Calculated properties

Ti<sub>5</sub>Si<sub>3</sub> in #193, S trapped at a vacancy of Si, S next to 9 Ti and 2 Si, including the vacancy's formation, S taken from S2 gas, removed Si referred to the pure element by PBEsol on rescaled r2SCAN geometries (remark: not checked against measurements) → dissolution energy neglecting zero-point vibrations -1.67 eV, solution energy including r2SCAN zero-point energy -1.64 eV
Mo_i in amorphous MgSiO<sub>3</sub>, charge +4, Fermi level at mid-gap, mean over cells' lowest sites by r2SCAN+rVV10 on r2SCAN geometries (remark: not checked against measurements; a learned potential made the glass) → solution energy referenced to bulk Mo 4.47 eV, formation energy with μ_Mo set to the energy of an isolated Mo atom -1.52 eV
ScAl in #221, substitutional gallium on the scandium site (Ga<sub>Sc</sub>) by r2SCAN meta-GGA (remark: not checked against measurements) → solution energy of Ga relative to bulk Ga and bulk Sc 1.19 eV
PtAl<sub>2</sub> in #225, B trapped at a vacancy of Al, B next to 3 Pt and 3 Al, including the vacancy's formation, B taken from B2H6 with release of H2, removed Al referred to the pure element by RPBE on rescaled r2SCAN geometries (remark: not checked against measurements) → dissolution energy neglecting zero-point vibrations 2.78 eV, solution energy including r2SCAN zero-point energy 2.41 eV
an extra Mo atom in amorphous SrTiO3, charge +5, Fermi level at mid-gap, mean over cells' lowest sites by DD-PBE0 on r2SCAN geometries (remark: not checked against measurements; a learned potential made the glass) → formation energy with μ_Mo set to the energy of an isolated Mo atom -6.45 eV
TaC in Fm-3m, Cd on C's site by RPBE on r2SCAN geometries (remark: not checked against measurements) → solution energy of Cd relative to bulk Cd and diamond 7.47 eV
Ag in #225, interstitial carbon atom (C<sub>i</sub>), most stable site, C next to 6 Ag, C taken from CH4 with release of H2 by RPBE on rescaled r2SCAN geometries (remark: the same calculation in r2SCAN missed its lab check on heats of solution) → dissolution energy neglecting zero-point vibrations 5.46 eV, solution energy including r2SCAN zero-point energy 4.89 eV
one excess W atom in hydrogenated a-Si with 10% H, charge +1, Fermi level at mid-gap, mean over cells' lowest sites by r2SCAN meta-GGA (remark: not checked against measurements; a learned potential made the glass; charge or spin leaves the guest in some cells) → solution energy referenced to bulk W 0.50 eV, formation energy with μ_W set to the energy of an isolated W atom -7.42 eV
an extra Ti atom in amorphous W2C, relaxed from the largest voids, mean over sites by RPBE on r2SCAN geometries (remark: not checked against measurements; a learned potential made the glass; the glass settled further at some sites; an estimate, as the glass settled further at some sites) → solution energy referenced to bulk Ti -0.65 eV
IrO2 in P42/mnm, Cl trapped at a vacancy of Ir, Cl next to 4 O, including the vacancy's formation, Cl taken from HCl with release of H2, removed Ir referred to the pure element by PBEsol on rescaled r2SCAN geometries (remark: not checked against measurements) → dissolution energy neglecting zero-point vibrations 5.93 eV, solution energy including r2SCAN zero-point energy 5.93 eV
HfC in #225, substitutional yttrium on the hafnium site (Y<sub>Hf</sub>), rich limits set by the pure elements or spontaneous vacancies, ignoring other compounds by r2SCAN meta-GGA (remark: not checked against measurements) → solution energy of Y under Hf-rich conditions, relative to bulk Y 1.33 eV, solution energy of Y under C-rich conditions, relative to bulk Y -0.12 eV
amorphous silicon oxycarbide with 9% C and without H, containing one interstitial Rh atom, charge -1, Fermi level at mid-gap, mean over cells' lowest sites by r2SCAN meta-GGA (remark: not checked against measurements; the glass is a bond-switching model) → solution energy referenced to bulk Rh 3.05 eV, formation energy with μ_Rh set to the energy of an isolated Rh atom -2.35 eV
Ti<sub>2</sub>N in #136, substitutional rhenium on the titanium site (Re<sub>Ti</sub>) by r2SCAN meta-GGA (remark: not checked against measurements) → solution energy of Re relative to bulk Re and bulk Ti 1.84 eV
amorphous GeSe2, one Cl2 molecule, at one cell's lowest site, centred 3.25 Å from the nearest atom of the undisturbed glass, closest contact Cl to Se 2.69 Å by rev-vdW-DF2 on r2SCAN+rVV10 geometries (remark: not checked against measurements; a learned potential made the glass; for the intact gas, which may also react with the glass; the gas is partly an ion, which semilocal DFT favours) → solution energy (relative to the free gas, negative if bound) -0.84 eV
RhAl in #221, S trapped at a vacancy of Rh, S next to 8 Al and 5 Rh, including the vacancy's formation, S taken from H2S with release of H2, removed Rh referred to the pure element by RPBE on rescaled r2SCAN geometries (remark: not checked against measurements) → dissolution energy neglecting zero-point vibrations 3.96 eV, solution energy including r2SCAN zero-point energy 3.86 eV
Rh_i in amorphous GeO<sub>2</sub>, charge -1, Fermi level at mid-gap, mean over cells' lowest sites by HSE06 on r2SCAN geometries (remark: not checked against measurements; a learned potential made the glass) → formation energy with μ_Rh set to the energy of an isolated Rh atom -0.63 eV
Zr in #194, gallium substitutional (Ga<sub>Zr</sub>) by r2SCAN meta-GGA (remark: not checked against measurements) → solution energy of Ga relative to bulk Ga -0.90 eV
amorphous TiSi2O6, one CO molecule, at one cell's lowest site, centred 2.92 Å from the nearest atom of the undisturbed glass, closest contact C to Ti 2.50 Å by r2SCAN on r2SCAN+rVV10 geometries (remark: not checked against measurements; a learned potential made the glass; bonds of the glass change) → solution energy (relative to the free gas, negative if bound) -0.15 eV
V<sub>2</sub>N in #162, C trapped at a vacancy of N, the lowest of the inequivalent N sites, C next to 6 V, including the vacancy's formation, C taken from CH4 with release of H2, removed N referred to the pure element by RPBE on rescaled r2SCAN geometries (remark: not checked against measurements) → dissolution energy neglecting zero-point vibrations 2.27 eV, solution energy including r2SCAN zero-point energy 1.75 eV
TiAl<sub>3</sub> in #139, He trapped at a vacancy of Al, the lowest of the inequivalent Al sites, He next to 4 Ti and 8 Al, including the vacancy's formation, He taken from He gas, removed Al referred to the pure element by r2SCAN meta-GGA (remark: not checked against measurements) → dissolution energy neglecting zero-point vibrations 3.48 eV, ZPE-corrected solution energy 3.54 eV
NbSi<sub>2</sub> in #180, substitutional ruthenium on the niobium site (Ru<sub>Nb</sub>) by optB86b-vdW on r2SCAN geometries (remark: not checked against measurements) → solution energy of Ru relative to bulk Ru and bulk Nb 0.82 eV
Mo2C in Pbcn, F trapped at a vacancy of C, F next to 4 Mo and 2 C, including the vacancy's formation, F taken from F2 gas, removed C referred to the pure element by r2SCAN meta-GGA (remark: not checked against measurements) → dissolution energy neglecting zero-point vibrations 0.60 eV, ZPE-corrected solution energy 0.65 eV
TiTaN<sub>2</sub> in #141, O trapped at a vacancy of Ta, O next to 1 Ti and 2 Ta and 3 N, one Ti atom moved from its own site to a site of Ta, including the vacancy's formation, O taken from O2 gas, removed Ta referred to the pure element by RPBE on rescaled r2SCAN geometries (remark: not checked against measurements; the real crystal is probably full of vacancies, unlike this ideal one) → dissolution energy neglecting zero-point vibrations 0.04 eV, solution energy including r2SCAN zero-point energy 0.11 eV
NbAl<sub>3</sub> in #139, substitutional germanium on the aluminum site (Ge<sub>Al</sub>), the lowest of the inequivalent sites by PBEsol on r2SCAN geometries (remark: not checked against measurements) → solution energy of Ge relative to bulk Ge and bulk Al 0.27 eV